crystal & case & functional & remark & result \\
\hline
Cl-covered Si(001)-2×1 & reaction Ge2H6(g) + Cl* → GeH3* + GeH3Cl(g) (exchange with a surface group; the two bonds swap partners) at a surface Si atom, in-plane supercell area 2.36 nm² & HSE06-D3(BJ)//r2SCAN+rVV10 & not checked against measurements & adsorption energy of the reactant before it reacts (negative values mean binding) -0.31 eV; reaction energy for the lowest-energy site found, between separated reactants and separated products 0.00 eV \\
2×1-reconstructed clean Si(001) & reaction PH3(g) → PH2* + H* (dissociative adsorption; PH2 goes to the Si atom and H to the Sn atom) at the two atoms of one dimer (bare Si and bare Sn), in-plane supercell area 2.36 nm² & HSE06-D3(BJ)//r2SCAN+rVV10 & not checked against measurements & adsorption energy of the reactant before it reacts (negative values mean binding) -1.54 eV; overall reaction energy, from the separated reactants to the product -1.64 eV; E_rxn at the most stable site found (product vs. separated reactants) -1.71 eV \\
geminal-silanol-terminated α-quartz SiO2(0001) (9.7 OH nm⁻²) & etch step (*O)2SiF2 + HBr(g) → (*O)SiBrF2 + *OH (HBr breaking the Si-O back bond), A_cell = 1.44 nm² & rev-vdW-DF2//r2SCAN+rVV10 & not checked against measurements & ΔE_ads prior to reaction (< 0 when bound) -0.49 eV; energy of the product state with respect to the non-interacting reactants 0.68 eV; reaction energy E_rxn of product formation at the best site located, referenced to infinitely separated reactants 0.34 eV \\
Si0.5Ge0.5(100)(2×1) with one H per dimer atom & etch step (*Si)2(*SiH)GeF + HF(g) → (*Si)2GeF2 + *SiH2 (HF breaking the Ge-Si dimer bond), reactant-state bonds at one Ge centre: r(Ge–F) = 1.76 Å, r(Ge–Si) = 2.40/2.41/2.45 Å, cell area = 1.22 nm² & ωB97M-V//r2SCAN+rVV10 & not checked against measurements; one random arrangement of the alloy & ΔE_ads before reaction (negative if bound) -0.46 eV; reaction energy ΔE_r from the isolated reactants to the product -0.80 eV \\
adsorbate-free InAs(110) & reaction Al(CH3)3(g) → Al(CH3)2* + CH3* (dissociative adsorption; Al(CH3)2 goes to the As atom and CH3 to the In atom) at two bonded surface atoms (bare In and bare As), in-plane supercell area 1.57 nm² & HSE06-D3(BJ)//r2SCAN+rVV10 & not checked against measurements & adsorption energy of the reactant before it reacts (negative values mean binding) -1.40 eV; overall reaction energy, from the separated reactants to the product -1.28 eV \\
a-HfO2 surface, no adsorbates & ligand transfer O* + SiF4 → O-SiF3* + F*, which hands F to a top Hf atom (originally bonded to 5 O), 1.19 nm² slab cell & rev-vdW-DF2//r2SCAN+rVV10 & not checked against measurements; a ligand has nearly transferred in the adsorbed state; one patch of a glass that a learned potential made & ΔE_ads before reaction (negative if bound) -2.02 eV \\
unpassivated MgO(100) surface & etch step CH3F(g) → CH3 (on 1 O) + F (on 1 Mg) (CH3F breaking its C-F bond), A_cell = 1.41 nm² & r2SCAN+rVV10 & not checked against measurements & ΔE_ads prior to reaction (< 0 when bound) -0.43 eV; energy of the product state with respect to the non-interacting reactants -0.35 eV \\
H-terminated GaN(0001) apart from the reaction site & reaction H2(g) + C2H5* → H* + C2H6(g) (exchange with a surface group; the molecule's H atom bonds to the surface group's C atom, and the rest of the molecule stays on the surface) at a surface Ga atom, 75% H coverage of the top-layer atoms, H bonded to a neighbouring Ga, lateral cell area 1.05 nm² & ωB97M-V//r2SCAN+rVV10 & not checked against measurements & adsorption energy of the reactant before it reacts (negative values mean binding) -0.26 eV; E(separated products) − E(separated reactants) -0.03 eV; energy of reaction from isolated reactants to adsorbed products, before any product desorbs -0.54 eV; ΔE_des of the gaseous product 0.51 eV \\
a-Al2O3 surface at a coverage of 7.2 F nm⁻² & etch step *AlF + HF(g) → *AlF-F + H (on 1 O) (HF splitting its H-F bond), at a site with one Al that starts bonded to F at 1.78, O at 1.80, O at 1.88, O at 1.88 and O at 1.88 Å, 1.11 nm² cell & rev-vdW-DF2//r2SCAN+rVV10 & not checked against measurements; one patch of a glass that a learned potential made; one site of one small amorphous model; the surface is metastable, as it has a lower form & ΔE_ads prior to reaction (< 0 when bound) -0.92 eV \\
stepped 4H-SiC(000-1) surface with bilayer steps, H-terminated except at the reaction site & reaction SiCl4(g) → SiCl3* + Cl* (dissociative adsorption; SiCl3 goes to the C atom and Cl to the Si atom) at an atom of a step's edge and a top atom bonded to it (bare Si and bare C), in-plane supercell area 2.62 nm² & RPBE//r2SCAN+rVV10 & not checked against measurements & adsorption energy of the reactant before it reacts (negative values mean binding) 0.24 eV; overall reaction energy, from the separated reactants to the product -1.92 eV \\
amorphous Si3N4 with 4.3 NH2 and 4.3 NH per nm² & etch step (*N)2SiF2 + H2O(g) → (*N)SiF2(OH) + *NH (H2O breaking the Si-N back bond; once the site has reacted with 1 HF), at the Si that starts bonded to F at 1.59, F at 1.61, N at 1.73 and N at 1.75 Å, whose 1.73 Å bond breaks, 1.16 nm² cell & r2SCAN+rVV10 & not checked against measurements; one patch of a glass that a learned potential made; one site of one small amorphous model; the surface is metastable, as it has a lower form & ΔE_ads prior to reaction (< 0 when bound) -0.51 eV; reaction energy E_rxn of product formation at the best site located, referenced to infinitely separated reactants -1.16 eV \\
otherwise hydrogen-covered silicon (001)-(2×1) surface & reaction SiH2Cl2(g) → SiH2Cl* + Cl* (dissociative adsorption; SiH2Cl goes to the As atom and Cl to the Si atom) at the two atoms of one dimer (bare Si and bare As), in-plane supercell area 2.36 nm² & HSE06-D3(BJ)//r2SCAN+rVV10 & not checked against measurements & adsorption energy of the reactant before it reacts (negative values mean binding) -0.47 eV \\
monolayer h-BN & reaction Hf(NMe2)4 → Hf(NMe2)3* + NMe2* (dissociative adsorption), A_cell = 1.35 nm² & rev-vdW-DF2//r2SCAN+rVV10 & not checked against measurements & ΔE_ads of the pre-reaction complex (negative when bound) -0.61 eV; reaction energy (from the separated reactants to the product, at the best site found) 0.78 eV \\
otherwise hydrogen-covered germanium (001)-(2×1) surface & reaction Si2H6(g) → SiH3* + SiH3* (dissociative adsorption) at the two atoms of one dimer (bare Ge and bare Ge), in-plane supercell area 2.56 nm² & rev-vdW-DF2//r2SCAN+rVV10 & not checked against measurements & adsorption energy of the reactant before it reacts (negative values mean binding) -0.39 eV; overall reaction energy, from the separated reactants to the product -1.74 eV \\
α-AlF3(01-12) at its sixfold site & ligand transfer F* + CCl4 → Cl* + CFCl3, which hands Cl to a top Al atom (originally bonded to 6 F), 1.92 nm² cell & r2SCAN+rVV10 & not checked against measurements & ΔE_ads before reaction (negative if bound) -0.69 eV; energy of reaction between the separated reactants and the separated products 0.09 eV; energy of reaction from the isolated reactants to the adsorbed products, without desorption -0.68 eV; energy change on desorption of the gaseous product 0.78 eV \\
clean SnO2(110) (rutile) & ligand transfer O* + CCl4 → O-CCl3* + Cl*, which hands Cl to a top Sn atom (originally bonded to 5 O), 1.29 nm² slab cell & RPBE//r2SCAN+rVV10 & not checked against measurements; sensitive to the slab's thickness & ΔE_ads before reaction (negative if bound) 0.36 eV; reaction energy ΔE = E(product) − E(separated reactants), most favorable site found -1.00 eV \\